formula; system; functional; remark; result
clean In0.5Ga0.5As(110); "reaction AsH3(g) → AsH2* + H* (dissociative adsorption; AsH2 goes to the Ga atom and H to the As atom) at two bonded surface atoms (bare Ga and bare As), 1.46 nm² cell"; r²SCAN+rVV10; one random arrangement of the alloy; "net charge of the reacting Ga atom from Bader analysis of the transition state 0.73 e; net charge of the reacting H atom from Bader analysis of the transition state -0.15 e"
GaP(001)-(2×4) with mixed dimers and no other adsorbates; "reaction AsH2C(CH3)3(g) + Cl* → AsHC(CH3)3* + HCl(g) (exchange with a surface group; the molecule's H atom bonds to the surface group's Cl atom, and the rest of the molecule stays on the surface) at a surface Ga atom, H on an adjacent P atom, 2.36 nm² surface cell"; r²SCAN+rVV10; charges from the smooth valence density; "atoms-in-molecules (Bader) charge on the reacting gallium in the activated complex 0.47 e; atoms-in-molecules (Bader) charge on the reacting chlorine in the activated complex -0.53 e; atoms-in-molecules (Bader) charge on the reacting arsenic in the activated complex 0.24 e; atoms-in-molecules (Bader) charge on the reacting hydrogen in the activated complex 0.28 e"